A (110) film of Ta8Zn (about 14 Å thick) was studied in r2SCAN meta-GGA, where its E_vac − EF equals 4.94 eV.
Within r2SCAN meta-GGA, a ZrIn₃(100) slab [I4/mmm] (film 8.4 angstroms in thickness) is found to have an E_vac − EF of 4.20 eV.
a VWGe₄(110) slab [C2/m] (film 9.1 angstroms in thickness) was studied in DFT-LDA, where its E_vac − EF equals 5.04 eV.
The (11-20) surface of YCo2Zn [R3m] (4.0 Å film) was studied in PBEsol+SOC, where its E_vac − EF equals 4.27 eV.
Within TASK, a CaRuSn(100) slab [P4/nmm] (film 11.3 angstroms in thickness) is found to have an E_vac − EF of 3.14 eV.
A (101)-oriented film of Pd₄Si (t ≈ 9 Å, outermost Pd atoms replaced with Au) was studied in r2SCAN meta-GGA, where its E_vac − EF equals 4.88 eV.
an Ag₂Al(110) slab [P4/nmm] (film 8.1 angstroms in thickness) was studied in HSE06 hybrid DFT, where its E_vac − EF equals 4.27 eV.
Within MS-B86bl, a (111)-oriented film of VRu₃ (t ≈ 9 Å, outermost Ru atoms replaced with Ni) is found to have an E_vac − EF of 4.44 eV.
Within HSE06 hybrid DFT, a TiCoAs(010) slab [Pnma] (film 7.3 angstroms in thickness) is found to have an E_vac − EF of 4.39 eV.
Within HSE06 hybrid DFT, a Bi₂SbTe(112̄0) slab [R3̄m] (film 9.2 angstroms in thickness) is found to have an E_vac − EF of 4.25 eV.
a Hf₄InGaN₂(112̄0) slab [P6̄m2] (film 8.0 angstroms in thickness) was studied in HISS, where its E_vac − EF equals 3.36 eV.
The (010) surface of ZrInSb2 [Amm2] (5.9 Å film) was studied in SCAN+rVV10, where its E_vac − EF equals 4.30 eV.
a Zr₆CN₂(101̄0) slab [P3̄1m] (film 4.9 angstroms in thickness) was studied in DFT (PBEsol), where its E_vac − EF equals 3.16 eV.
Within mBEEF, an AuAsTe(110) slab [Pnma] (film 8.5 angstroms in thickness) is found to have an E_vac − EF of 5.24 eV.
Within r2SCAN meta-GGA, the (0001) surface of ZrTi6Ge4 [R-3m] (7.0 Å film) is found to have an E_vac − EF of 4.60 eV.
Within HSE06 hybrid DFT, a Ba₄PdAu(001) slab [C2/c] (film 9.5 angstroms in thickness) is found to have an E_vac − EF of 2.33 eV.